First-principles data

vdW-DF-C09 gives Sn2Ga2In3 (space group C2/m, no. 12) a D(E) averaged from about 0.2 eV below to about 0.2 eV above EF of 0.417 states/eV per atom.
DFT-r2SCAN predicts that a Ni-for-Ti substitution (6-fold site) in 413 MAX phase AlTi4N3 (4.17% Ni substitution) (remark: doubtful: the result may have an error that comes from the set-up or the analysis) has a ⟨dNN⟩ (dopant site, 6-fold coordination) of 2.233 Å.
SG4 predicts that the (010) surface of NiV2Se4 (space group C2/m) (5.0 Å film) (remark: doubtful: it includes the strain energy of another functional's geometry) has a surface energy of 0.63 J/m².
HSEsol+SOC gives the (100) facet of InPtRhHf (space group I-4m2, no. 119) (film thickness 4.2 Å) a D(E) averaged from about 0.2 eV below to about 0.2 eV above EF of 0.318 states/eV per atom.